La2S3 [Pnma] | HSE06 | formation enthalpy: -2.44 eV per atom [experimental value: formation enthalpy = -1184.1 kJ/mol (rhomb, 298 K)]
hexagonal Mg3IrGa3Ge2 [P-62m, no. 189] | r2SCAN | formation enthalpy: -0.33 eV per atom
tetragonal Ba2NaAuO4 [P4/mmm, no. 123] | SCAN+rVV10 (remark: doubtful: it includes the strain energy of another functional's geometry) | formation enthalpy: -2.09 eV per atom
Pt4Zn [I4/m] | r2SCAN | formation enthalpy: -0.26 eV per atom
monoclinic Lu2ScZrP4 [P2/m, no. 10] | OFR2 (remark: doubtful: it includes the strain energy of another functional's geometry) | formation enthalpy: -1.63 eV per atom
rhombohedral Cs3Sc2AlSb3H3 [R3, no. 146] | HSE06 | formation enthalpy: -0.53 eV per atom
Li2Ni4As3P [Amm2] | LDA (remark: doubtful: it includes the strain energy of another functional's geometry) | formation enthalpy: -0.47 eV per atom
trigonal VHfNbC3 [P-3m1, no. 164] | r2SCAN+SOC | formation enthalpy: -0.76 eV per atom
hexagonal germanium ditelluride [P63mc, no. 186] | LDA | formation enthalpy: 0.02 eV per atom
tetragonal Ba2Sc2P2C [I4/mmm, no. 139] | LDA (remark: doubtful: it includes the strain energy of another functional's geometry) | formation enthalpy: -1.02 eV per atom
orthorhombic TaTiPd4Zn2 [Cmmm, no. 65] | PET-OMat-S (machine-learned potential) | formation enthalpy: -0.48 eV per atom
tetragonal Mg3SnTe4 [P4/mmm, no. 123] | PET-OMat-S (machine-learned potential) | formation enthalpy: -0.66 eV per atom
In6P2AsSb3 [P3m1] | r2SCAN+D3(BJ) (remark: doubtful: it includes the strain energy of another functional's geometry) | formation enthalpy: -0.23 eV per atom
monoclinic Mg3HfZr5 [Cm, no. 8] | r2SCAN | formation enthalpy: 0.04 eV per atom
TaAu2Cu [P4/mmm] | PET-OMat-S (machine-learned potential) | formation enthalpy: -0.07 eV per atom
tetragonal MgSc3Ru2 [P4/mmm, no. 123] | r2SCAN | formation enthalpy: -0.51 eV per atom
monoclinic Y2O3 [C2/m] | LDA (remark: doubtful: it includes the strain energy of another functional's geometry) | formation enthalpy: -3.97 eV per atom [experimental value: Y2O3 (Ia-3): formation enthalpy = -1905.3 kJ/mol (298 K)]
Sn2CGe [I-42d] | HSE06 (remark: doubtful: it includes the strain energy of another functional's geometry) | formation enthalpy: 0.55 eV per atom
rhombohedral Hf2GaSi3 [R-3m, no. 166] | PBEsol | formation enthalpy: -0.25 eV per atom
cubic Zr3TiC [Pm-3m, no. 221] | TM | formation enthalpy: -0.27 eV per atom
tetragonal ScHfGa6 [P4/mmm, no. 123] | SOGGA | formation enthalpy: -0.53 eV per atom
orthorhombic FrNa3I4 [Cmmm, no. 65] | r2SCAN+D3(BJ)-ATM | formation enthalpy: -1.66 eV per atom
monoclinic Sr2CN2BrI [Cm, no. 8] | MACE-MPA-0 (machine-learned potential) | formation enthalpy: -1.45 eV per atom
InAlTe2 [I4/mcm] | PET-OMat-S (machine-learned potential) | formation enthalpy: -0.40 eV per atom